crystal, symmetry, case, method, remark, magnetization M [μB per atom], experimental value
Mn3Ge, P63/mmc, "(0001) surface, 8.2 Å film", DFT-PBEsol, -, 0.73, -
WTiNaO4, #156, -, optB86b-vdW, -, 0.10, -
bcc iron, -, "(111) slab, t_film = 4.9 Å", DFT-PBEsol, -, 2.71, -
Mn2TiCa2O8, #12, -, DFT-r2SCAN, -, 0.46, -
Mn2P2As3Cl3, P31m, -, rev-vdW-DF2, -, 0.87, -
TiCr2S4, #12, "(001) slab, t_film = 10.6 Å", DFT-PBEsol, -, 0.41, -
ZnFe5O8, #216, -, DFT-PBEsol, not the ground state, 0.57, "Zn0.5Fe2.5O4 (alloy, spinel, Fd-3m): saturation moment per atom 0.829 μB"
trirutile cobalt antimonate, -, -, DFT-PBEsol, -, 0.34, -
Co2Ni3, Immm, "(001) surface, 18.4 Å film", DFT-PBEsol, -, 1.04, -
FePd, R-3m, "(11-20) surface, 9.3 Å film", DFT-PBEsol, -, 1.63, -
RuFe3Cr4N2, #139, -, DFT-PBEsol, doubtful, 0.26, -
half-Heusler MnNiSb, #216, "(110) slab, t_film = 6.2 Å", DFT (LDA), -, 1.31, -
MnFe, Pm-3m, -, DFT (LDA), -, 1.47, -
Zr3VO8, Immm, "(001) surface, 10.2 Å film", DFT-PBE, -, 0.08, -
Au2Mn, #139, "(110) slab, t_film = 11.8 Å", DFT-PBEsol, -, 1.37, -
NiCo2Fe3, #65, "(010) slab, t_film = 5.8 Å", RPBE, -, 2.13, -
KFe2As2, I4/mmm, "(101) surface, 7.2 Å film", PW91, -, 0.63, -
Heusler TiCo2Sn, Fm-3m, "(110) surface, 4.2 Å film", DFT-PBEsol, -, 0.00, -
NiPS3 (nickel phosphorus trisulfide), #12, -, PBE+D3(BJ), not the ground state, 0.39, -
Co (cobalt), -, "(111) slab, thickness t ≈ 10 Å", DFT-PBEsol, -, 1.67, -
RhFeSi, #189, -, rev-vdW-DF2, -, 0.87, -
NiCo2Fe, #25, -, TPSS, -, 1.56, -
ZnO, -, "(110) film, about 9 Å thick, with Fe for the outermost Zn", HSEsol, -, 0.67, -
SnVS2Se2, #6, "two-dimensional crystal, 2 layers thick", DFT (LDA), -, 0.10, -
IrMn2Ge, #216, -, DFT-PBEsol, -, 0.75, -
SnMnSr2O6, #164, -, DFT-r2SCAN, -, 0.30, -
Mn3Ca2O8, #12, -, TPSS, -, 0.69, -
rocksalt nickel oxide, -, -, DFT-PBE, not the ground state, 0.80, -
ZnMn, #221, "(110) slab, t_film = 8.5 Å", WC, not the ground state, 1.62, -
hexagonal VBaSe3, #194, -, PW91, -, 0.17, -
AlCuCo, #216, "(110) slab, t_film = 3.9 Å", WC, -, 0.27, -
O1-cobalt dioxide, #164, -, PBE+D3(BJ), "doubtful: the pseudopotential, basis or grid may have caused an error", 0.30, -